Computed values

Task: estimate the r²SCAN result for MgTiNi2Bi2 [I-42d].
Answer: electrons per atom (filled shells, Bi 6p) 4.0 and band centre from the valence band top (filled shells, Bi 6p) -3.65 eV

Task: estimate the r2SCAN+U result for BiCrO3 [R3c].
Answer: electrons per atom (filled shells, O 2p) 5.0 and band centre from the valence band top (filled shells, O 2p) -3.38 eV